Computed values

[r2SCAN + T-matrix and Boltzmann transport] diamond-cubic Ge in Fd-3m, Er on Ge's site, charge +1, Er relaxed off the site, no free-carrier scattering, 1e20 defects/cm³ (remark: this method missed its lab check on dopants that give free carriers; rough, as its electronic state depends on the k-points; sensitive to a small gap between the defect's levels; its structure depends on the supercell's size): average phonon-defect relaxation rate 1/τ at 0.5 THz, mass mismatch only = 0.020 ns⁻¹, average phonon-defect relaxation rate 1/τ at 1 THz, mass mismatch only = 0.43 ns⁻¹, average phonon-defect relaxation rate 1/τ at 1.5 THz, mass mismatch only = 5.1 ns⁻¹, average phonon-defect relaxation rate 1/τ at 2 THz, mass mismatch only = 44 ns⁻¹, average phonon-defect relaxation rate 1/τ at 3 THz, mass mismatch only = 19 ns⁻¹, average phonon-defect relaxation rate 1/τ at 4 THz, mass mismatch only = 7.2 ns⁻¹
[r2SCAN + T-matrix and Boltzmann transport] β-Ga2O3 in C2/m, Au(Ga), octahedral Ga site, neutral, 1e20 defects/cm³ (remark: this method missed its lab check; the longest shear waves are probably too slow): average phonon-defect relaxation rate 1/τ at 1 THz, mass mismatch only = 0.32 ns⁻¹